Simulation summary

| Crystal | Space group | Method | Bulk elastic modulus [GPa] |
|---|---|---|---|
| Al$_{4}$PAs$_{3}$ | Amm2, no. 38 | DFT-PBEsol | 76 |
| MgZnSnSiO$_{6}$ | R3, no. 146 | MACE-MPA-0 (machine-learned potential) | 103 |
| ScGaN$_{2}$ | P4/mmm, no. 123 | MACE-MPA-0 (machine-learned potential) | 192 |
| BiSbSe$_{3}$ | R3m, no. 160 | PET-MAD-S 1.6+D3(BJ) (machine-learned potential) | 36 |